DFT (r2SCAN) gives the (110) surface of ScNbO4 in C2/m (3.7 Å film) a surface energy per unit area of 0.69 J m⁻².

DFT (LDA) predicts that the (11-20) surface of VCo2Si3 in R3m (7.5 Å film) (remark: doubtful: it includes the strain energy of another functional's geometry) has a surface energy per unit area of 2.46 J m⁻².

DFT (r2SCAN) predicts that the (0001) surface of Co2Ga2Sn in P-3m1 (9.7 Å film) has a surface energy per unit area of 1.57 J m⁻².

HSEsol gives ordered K1.5Na1.5Bi(11-20) surface in P3m1 (thickness t = 14.1 Å) (remark: doubtful: it includes the strain energy of another functional's geometry) a surface energy per unit area of 0.31 J m⁻².

HSEsol predicts that titanium monoboride(100) surface in Cmcm (thickness t = 9.8 Å) (remark: doubtful: it includes the strain energy of another functional's geometry) has a surface energy per unit area of 3.67 J m⁻².

DFT (r2SCAN) predicts that the (11-20) face of lanthanum palladium nickel antimonide La2PdNiSb2 in P-6m2 (thickness t = 6.7 Å) has a surface energy per unit area of 1.13 J m⁻².

hybrid DFT (HSE06) gives the (010) surface of Ti2VO6 in Pnnm (9.9 Å film) a surface energy per unit area of 0.86 J m⁻².

r2SCAN+SOC gives intermetallic CaAu2AgAl2(11-20) surface in P-3m1 (thickness t = 8.9 Å) (remark: doubtful: it includes the strain energy of another functional's geometry) a surface energy per unit area of 1.08 J m⁻².

DFT (r2SCAN) predicts that the (010) face of molybdenum indium oxide MoInO4 in Cmmm (thickness t = 13.6 Å) has a surface energy per unit area of 0.78 J m⁻².

SevenNet-0 (machine-learned potential) gives ordered In0.6Ga0.4As0.4Sb0.6(100) surface in I-4m2 (thickness t = 6.6 Å) a surface energy per unit area of 0.36 J m⁻².

WC predicts that intermetallic Ba3Sr2In4(10-11) surface in P-3m1 (thickness t = 13.8 Å) (remark: doubtful: it includes the strain energy of another functional's geometry) has a surface energy per unit area of 0.79 J m⁻².

DFT-PBEsol predicts that the (010) surface of Mg4La2PtPd in Amm2 (6.4 Å film) has a surface energy per unit area of 1.05 J m⁻².